Calculated properties

Compound; Symmetry; Functional; Heat of formation [eV atom⁻¹]
HfTi5N6; P-6m2; PET-MAD-S 1.6 (machine-learned potential); -1.9